Computed values

Within PET-OMat-S (machine-learned potential), a Ni substitutional on Ir in IrMg4PtSn2 (P-6m2) (1 in every 4 substituted) is found to have a ΔE_sub of 0.77 eV.
Within DFT-LDA, Al substituting for Zn (site 2 of 4) in HgZn4Te5 (Cm) (1 in 12) (remark: doubtful: it includes the strain energy of another functional's geometry) is found to have a ΔE_sub of 1.03 eV.
Within PET-OMat-S (machine-learned potential), a Ta substitutional on Mo (site 3 of 3) in Mo3Se4Te4W (Pmm2) (1 in every 6 substituted) (remark: doubtful: it includes the strain energy of another functional's geometry) is found to have a ΔE_sub of -0.27 eV.
Within r²SCAN+SOC, Se substituting for N in Hf3AlN (Cmcm) (1 in 6) (remark: doubtful: it includes the strain energy of another functional's geometry) is found to have a ΔE_sub of 3.18 eV.
Ag substituting for Fe (next to 8 Fe) in Fe3Ge (Fm-3m) (1 in 24) was studied in N12 (remark: doubtful: it includes the strain energy of another functional's geometry), where its ΔE_sub equals 2.07 eV.
Within r2SCAN meta-GGA, an Ag substitutional on Au (5-fold site) in Au3GeSn4Sr2 (C222) (1 in every 9 substituted) is found to have a ΔE_sub of 0.65 eV.
A W substitutional on Pd (site 2 of 2) in TiAl3-type InPd3 (1 in every 24 substituted) was studied in HSE06 hybrid DFT (remark: doubtful: it includes the strain energy of another functional's geometry), where its ΔE_sub equals 2.67 eV.
Within HSE06 hybrid DFT, H substituting for O in ceria (CeO2) (Fm-3m) (1 in 32) (remark: doubtful: it includes the strain energy of another functional's geometry) is found to have a ΔE_sub of 4.01 eV.